Calculated properties

Calculations on tetragonal WO3 in P4/nmm, tetragonal with DFT-r2SCAN yield a second-order elastic constant C44 of 62.08 GPa, a Poisson's ratio (Voigt–Reuss–Hill average) of 0.262, a polycrystalline longitudinal elastic wave velocity v_l of 6.714 km s⁻¹, a transverse elastic wave velocity in the polycrystal of 3.813 km s⁻¹ and a Debye temperature from elastic constants of 523.5 K. Measurements on WO3 (phase not stated) find a Debye temperature of 380 K (1 to 55 K, calorimetric, heat capacity).

With PET-MAD-S 1.6 (machine-learned potential), we obtain for MgAg2Cu in I4/mmm a second-order elastic constant C44 of 56.84 GPa, a Poisson's ratio (Voigt–Reuss–Hill average) of 0.325, a polycrystalline longitudinal elastic wave velocity v_l of 4.006 km s⁻¹, a transverse elastic wave velocity in the polycrystal of 2.038 km s⁻¹ and a Debye temperature from elastic constants of 270.2 K.

Calculations on Hf2As in P-62m with PET-OMAD-S (machine-learned potential) yield a second-order elastic constant C44 of 79.43 GPa, a Poisson's ratio (Voigt–Reuss–Hill average) of 0.307, a polycrystalline longitudinal elastic wave velocity v_l of 4.032 km s⁻¹, a transverse elastic wave velocity in the polycrystal of 2.129 km s⁻¹ and a Debye temperature from elastic constants of 266.7 K.

Calculations on Ag3Rb2CsP2 in R-3m, rhombohedral with PET-OMat-S (machine-learned potential) yield a second-order elastic constant C44 of 8.15 GPa, a maximum phonon frequency at Γ (simulation cell) of 293.6 cm^-1, a Poisson's ratio (Voigt–Reuss–Hill average) of 0.347, a polycrystalline longitudinal elastic wave velocity v_l of 2.409 km s⁻¹, a transverse elastic wave velocity in the polycrystal of 1.165 km s⁻¹ and a Debye temperature from elastic constants of 123.9 K.